DFT results

Compound; Symmetry; Case; Theory; Remark; Result
RbKSrCr2O8; #160; -; DFT-PBEsol; doubtful; direction-averaged hole mass mh (harmonic mean) 2.651 m₀
Sn3Pt2S10; #12; -; r2SCAN+D3(BJ); -; direction-averaged hole mass mh (harmonic mean) 1.408 m₀
Cs2PbCl6; P-3m1; -; r2SCAN+D3(BJ); doubtful; direction-averaged hole mass mh (harmonic mean) 3.013 m₀
RbLiZnO2; #12; -; r2SCAN+D4; -; direction-averaged hole mass mh (harmonic mean) 1.533 m₀
MgBi2Te4; #166; -; GAM; -; direction-averaged hole mass mh (harmonic mean) 0.394 m₀
HfZr3S8; P2/m; -; GLLB-SC; -; direction-averaged hole mass mh (harmonic mean) 0.881 m₀
boron monoselenide; #164; -; r2SCAN+D4; -; direction-averaged hole mass mh (harmonic mean) 0.595 m₀
CsZnI3; #12; -; DFT-r2SCAN; -; direction-averaged hole mass mh (harmonic mean) 0.948 m₀
ordered GaP0.2As0.6Sb0.2; #44; -; r2SCAN+D3(BJ); -; direction-averaged hole mass mh (harmonic mean) 0.122 m₀
Ge2Bi2Se5; #164; -; DFT (LDA); -; "direction-averaged hole mass mh (harmonic mean) 0.230 m₀; G_VRH 34.84 GPa; VRH Young's modulus 85.82 GPa; second-order elastic constant C11 110.1 GPa; second-order elastic constant C12 26.92 GPa"
GaAl4As4Sb; C2; -; mBJ; -; direction-averaged hole mass mh (harmonic mean) 0.301 m₀
GaAl3P2Sb2; Cm; -; WC; -; direction-averaged hole mass mh (harmonic mean) 0.186 m₀
TiRuO3; #11; -; DFT-r2SCAN; doubtful; direction-averaged hole mass mh (harmonic mean) 3.594 m₀
indium(II) sulfide; #166; 2D sheet, 1 layer; DFT (LDA); -; direction-averaged hole mass mh (harmonic mean) 3.612 m₀
LaY3Lu2N6; C2; -; DFT-r2SCAN; -; direction-averaged hole mass mh (harmonic mean) 0.406 m₀
Zn2GaPN4; I-4; -; DFT-r2SCAN; -; "direction-averaged hole mass mh (harmonic mean) 1.009 m₀; G_VRH 110.0 GPa; VRH Young's modulus 278.9 GPa; second-order elastic constant C11 298.1 GPa; second-order elastic constant C12 140.8 GPa"
LaAuS2; #12; -; DFT-HSE06; doubtful; direction-averaged hole mass mh (harmonic mean) 0.711 m₀
Sr4BiBr5; #12; -; DFT-PBEsol; -; direction-averaged hole mass mh (harmonic mean) 0.429 m₀
LaYBiSc3O9; #8; -; mBJ; doubtful; direction-averaged hole mass mh (harmonic mean) 3.106 m₀
B2Al3N5; #44; -; WC; doubtful; direction-averaged hole mass mh (harmonic mean) 0.809 m₀
FrNa2SbS4; #121; -; DFT-r2SCAN; -; direction-averaged hole mass mh (harmonic mean) 1.516 m₀
In2Ga2Al3N7; Cm; -; DFT-r2SCAN; -; "direction-averaged hole mass mh (harmonic mean) 0.862 m₀; ΔE_mix vs. Imm2 In4Al3N7 and Imm2 Ga4Al3N7 11.58 meV/atom"
ordered CrSeCl0.5I0.5; #25; -; MS-B86bl; -; "direction-averaged hole mass mh (harmonic mean) 0.516 m₀; maximum spin magnetic moment on a single atom 3.087 μB"
BeHgS2; #122; -; r2SCAN+D3(BJ); -; direction-averaged hole mass mh (harmonic mean) 0.557 m₀
SrNiH6; #166; -; DFT-r2SCAN; -; direction-averaged hole mass mh (harmonic mean) 0.536 m₀
KHI2; #140; -; LAK; doubtful; direction-averaged hole mass mh (harmonic mean) 0.817 m₀
IrPTe; Pmn21; -; DFT-r2SCAN; -; direction-averaged hole mass mh (harmonic mean) 0.270 m₀
Ga8P2As4BiSb; #121; -; DFT-r2SCAN; -; "direction-averaged hole mass mh (harmonic mean) 0.081 m₀; ΔE_mix vs. P-4m2 Ga4PAs2Sb and P-4m2 Ga4PAs2Bi 0.679 meV/atom"
K2HF; #166; -; DFT (LDA); -; direction-averaged hole mass mh (harmonic mean) 3.319 m₀
zirconium(IV) fluoride; #68; -; rVV10; doubtful; direction-averaged hole mass mh (harmonic mean) 2.949 m₀
YScInN3; #59; -; DFT-r2SCAN; doubtful; direction-averaged hole mass mh (harmonic mean) 0.587 m₀
beta-diarsenic tritelluride; #166; 2D sheet, 3 layers; DFT (LDA); doubtful: the gap is so narrow that the bands may be inverted; direction-averaged hole mass mh (harmonic mean) 1.803 m₀